Simulation summary

CdIn2Li4Pd in R3m, neutral Cd vacancy, vs. pure elements, 32 atoms/cell
functional: LAK
remark: doubtful: it includes the strain energy of another functional's geometry
ΔE_f: 0.70 eV

L12 Pd3Ti, (111) face, 6.7 Å thin film
functional: WC
remark: doubtful: it includes the strain energy of another functional's geometry
specific surface energy: 1.93 J m⁻²

tungsten ditelluride (WTe2), sheet
functional: DFT-PBE
lattice parameter along the a axis: 3.499 Å
lattice parameter b: 6.321 Å
average nearest-neighbor distance: 2.761 Å
vertical height h between the lowest and highest atoms: 4.189 Å
average distance from Te to its 3 nearest neighbors: 2.784 Å

orthorhombic platinum silicide in Pnma, In-on-Si substitution, 25% In doping
functional: DFT-PBE
density of states N(E) averaged over approximately E_F ± 0.4 eV: 0.245 states/eV per atom

As3Ga2In in Cm, neutral Ga antisite on the In site, biaxially strained by +0.8% in the (10-10) plane ({211} in cubic notation), cell of 24 atoms, elemental reference states
functional: DFT-r2SCAN
remark: doubtful: it includes the strain energy of another functional's geometry
ΔE_f: -0.22 eV

O4SiSn in Cmmm, N-on-O substitution (3-fold site), sublattice concentration 1/16
functional: SevenNet-0 (machine-learned potential)
ΔE_sub: 4.53 eV

Th2SiGeO8 in I-4m2
functional: DFT (LDA)
mean electronic dielectric constant ε_∞: 3.864
polarization-averaged long-wavelength refractive index: 1.966
extraordinary minus ordinary refractive index: 0.068

GeNi2Pt2Si3 in I4mm
functional: PET-OMat-S (machine-learned potential)
ΔE_f: -0.42 eV atom⁻¹

GeO4Si in P63
functional: DFT-PBEsol
mean atomic volume: 16.0 A^3/atom

AsCl2PSn2 in Pm, sheet, thickness of 3 layers
functional: DFT (LDA)
theoretical band gap: 0.00 eV

hexagonal-diamond germanium, (10-10) face, hydrogen-terminated film, 3.5 Å thick
functional: r²SCAN+rVV10
theoretical band gap: 1.71 eV

CdTe2Zn in P3m1, (11-20) face, 6.6 Å thin film
functional: DFT-r2SCAN
average nearest-neighbor distance: 2.653 Å
slab thickness between the outermost nuclei: 4.984 Å
minimum nearest-neighbour distance: 2.578 Å